Simulation summary

A surface O atom (bonded to Ga and In, and to Ga of the adsorbate; 0.3 Å below the adsorbate-free surface's top heavy atom) beside intact adsorbed GaCl3 on clean amorphous InGaZnO4 (surface coverage 0.86 nm⁻²) was studied in r²SCAN+rVV10 (remark: one small patch, and a learned potential made the glass; partly dissociated, with a bond stretched by over 18%), where its length of the O–Ga bond equals 1.82 angstrom, its length of the O–In bond equals 2.08 angstrom and its bond length between surface O and adsorbate Ga equals 1.91 angstrom.